crystal; space group; case; theory; remark; result
rhombohedral Y₃CoO₆; R-3; temperature: 300, grain: 20; Boltzmann equation in r2SCAN; -; "direction-averaged lattice contribution to the thermal conductivity at 300 K from Boltzmann transport theory at the r2SCAN level 11.64 W/m·K; lowest directional κ_L at 300 K (r2SCAN, phonon BTE) 9.27 W/m·K; ratio of maximum to minimum directional lattice thermal conductivity at 300 K from the Boltzmann transport equation with the r2SCAN functional 1.38; mean ratio of phonon line width to phonon frequency at 300 K (DFT-BTE, r2SCAN) 1.21 %; r2SCAN BTE coherent share of κ_lat at 300 K 3.29 %; average lattice thermal conductivity at 300 K for a grain size of 20 nm (r2SCAN) 3.32 W/m·K"
GaSiO3; P-31m; temperature: 300, grain: 50; Boltzmann equation in r2SCAN; -; "direction-averaged lattice contribution to the thermal conductivity at 300 K from Boltzmann transport theory at the r2SCAN level 42.87 W/m·K; lowest directional κ_L at 300 K (r2SCAN, phonon BTE) 29.66 W/m·K; ratio of maximum to minimum directional lattice thermal conductivity at 300 K from the Boltzmann transport equation with the r2SCAN functional 1.67; mean ratio of phonon line width to phonon frequency at 300 K (DFT-BTE, r2SCAN) 0.72 %; r2SCAN BTE coherent share of κ_lat at 300 K 1.02 %; direction-averaged κ_L (r2SCAN, phonon BTE, 300 K, grain size 50 nm) 10.38 W/m·K"
monoclinic HfSnO₄; P2/c; temperature: 300; Boltzmann equation in r2SCAN; -; "direction-averaged lattice contribution to the thermal conductivity at 300 K from Boltzmann transport theory at the r2SCAN level 15.83 W/m·K; lowest directional κ_L at 300 K (r2SCAN, phonon BTE) 12.78 W/m·K; ratio of maximum to minimum directional lattice thermal conductivity at 300 K from the Boltzmann transport equation with the r2SCAN functional 1.42; mode-averaged phonon linewidth normalized by frequency at 300 K with the r2SCAN meta-GGA 1.1 %; relative coherence contribution to the lattice thermal conductivity at 300 K (r2SCAN) 1.94 %"
orthorhombic Mg₃ZnS₄; Pmn2₁; temperature: 300; Boltzmann equation in r2SCAN+rVV10; -; "direction-averaged lattice contribution to the thermal conductivity at 300 K from Boltzmann transport theory at the r2SCAN level 13.43 W/m·K; minimum over directions of the lattice thermal conductivity (LTC) at 300 K using r²SCAN with a dispersion correction 12 W/m·K; ratio of maximum to minimum directional lattice thermal conductivity at 300 K from the Boltzmann transport equation with the r2SCAN functional 1.19; mean ratio of phonon line width to phonon frequency at 300 K (DFT-BTE, r2SCAN) 0.84 %; r2SCAN BTE coherent share of κ_lat at 300 K 1.47 %"
ilmenite-type magnesium metagermanate; R-3; temperature: 300; Boltzmann equation in r2SCAN; -; "direction-averaged lattice contribution to the thermal conductivity at 300 K from Boltzmann transport theory at the r2SCAN level 16.94 W/m·K; lattice thermal conductivity along the least conductive direction at 300 K (r2SCAN) 14.6 W/m·K; ratio of maximum to minimum directional lattice thermal conductivity at 300 K from the Boltzmann transport equation with the r2SCAN functional 1.24; mean ratio of phonon line width to phonon frequency at 300 K (DFT-BTE, r2SCAN) 1.16 %; r2SCAN BTE coherent share of κ_lat at 300 K 2.15 %"
inverse trirutile Cr2WO6; P42/mnm; temperature: 300, grain: 50; Boltzmann equation in r2SCAN; without scattering by spins; "direction-averaged lattice contribution to the thermal conductivity at 300 K from Boltzmann transport theory at the r2SCAN level 23.87 W/m·K; lowest directional κ_L at 300 K (r2SCAN, phonon BTE) 23.59 W/m·K; ratio of maximum to minimum directional lattice thermal conductivity at 300 K from the Boltzmann transport equation with the r2SCAN functional 1.04; direction-averaged κ_L (r2SCAN, phonon BTE, 300 K, grain size 50 nm) 8.99 W/m·K"
monoclinic Cu₂CdSnTe₂Se₂; C2; temperature: 300, grain: 20; Boltzmann equation in r2SCAN+rVV10; -; "direction-averaged lattice contribution to the thermal conductivity at 300 K from Boltzmann transport theory at the r2SCAN level 3.95 W/m·K; lowest directional κ_L at 300 K (r2SCAN, phonon BTE) 3.58 W/m·K; ratio of maximum to minimum directional lattice thermal conductivity at 300 K from the Boltzmann transport equation with the r2SCAN functional 1.19; mean ratio of phonon line width to phonon frequency at 300 K (DFT-BTE, r2SCAN) 2.74 %; r2SCAN BTE coherent share of κ_lat at 300 K 2.23 %; orientationally averaged lattice contribution to the thermal conductivity for a crystallite size of 20 nm at 300 K (vdW-corrected r2SCAN) 1.15 W/m·K"
triclinic Cu₂ZnSiSeS₃; P1; temperature: 300; Boltzmann equation in r2SCAN; -; "direction-averaged lattice contribution to the thermal conductivity at 300 K from Boltzmann transport theory at the r2SCAN level 5.36 W/m·K; lattice thermal conductivity along the least conductive direction at 300 K (r2SCAN) 5.15 W/m·K; lattice thermal conductivity anisotropy κ_max/κ_min at 300 K (r2SCAN) 1.08; mode-averaged phonon linewidth normalized by frequency at 300 K with the r2SCAN meta-GGA 3.0 %; r2SCAN BTE coherent share of κ_lat at 300 K 2.07 %"